* MgZnSSe in Pmm2, +1% uniaxial strain along [001]: GLLB-SC directional harmonic mean hole mass ⟨1/mh*⟩⁻¹ 0.510 m_0
* Li5Cl4Br in R-3m: r2SCAN+D4 directional harmonic mean hole mass ⟨1/mh*⟩⁻¹ 0.861 m_0
* macedonite (lead(II) titanate): TPSS directional harmonic mean hole mass ⟨1/mh*⟩⁻¹ 0.468 m_0
* dirhodium trioxide in R-3c, no. 167, +1.5% biaxial strain in (10-10), no Poisson relaxation: revTPSS directional harmonic mean hole mass ⟨1/mh*⟩⁻¹ 2.594 m_0
* ordered Hf0.5Zr0.5S2 in Pc, no. 7, cell parameters taken from HfTiS4: SCAN directional harmonic mean hole mass ⟨1/mh*⟩⁻¹ 0.464 m_0
* 27R-SiC in R3m, -2.4% uniaxial strain along [1-100], other dimensions held: GFN1-xTB (tight binding) directional harmonic mean hole mass ⟨1/mh*⟩⁻¹ 1.052 m_0 [measured: unstrained SiC (alpha, wurtzite, P63mc): hole mass = 1 m_e (300 K)]
* NaLaZr2O6 in Fm-3m: DFT-LDA (remark: doubtful) directional harmonic mean hole mass ⟨1/mh*⟩⁻¹ 1.422 m_0
* Sn3ZrS4Se4 in P-3m1, no. 164, cell parameters taken from Sn3GeS4Se4: r2SCAN+D3(BJ) directional harmonic mean hole mass ⟨1/mh*⟩⁻¹ 0.529 m_0